crystal  space group  theory  Be–neighbour distance averaged over the 4 closest atoms [Å]
Mg3Cd2BeZn2S8  Cmm2  DFT-r2SCAN  2.153